First-principles data

According to r2SCAN meta-GGA, (0001) cleavage with Mn replacing Ru atoms at the fracture plane in hexagonal ruthenium [P6_3/mmc] (1 Mn per 4 primitive in-plane unit cells (planar density 3.95 × 10¹⁴ cm⁻²), electrically neutral cell, fracture plane between layers initially 2.13 Å apart) (remark: not checked against measurements; r2SCAN probably overstates the clean faces' magnetism) has a Griffith work of fracture after relaxation (both fracture surfaces together) of 5.38 J/m².